When CC(O)CCO adsorbed on the Ir(100) surface is calculated with RPBE//rev-vdW-DF2 (remark: the same calculation in rev-vdW-DF2 missed its lab check), the formation energy (against CH4(g), H2O(g) and H2(g)) is 7.17 eV.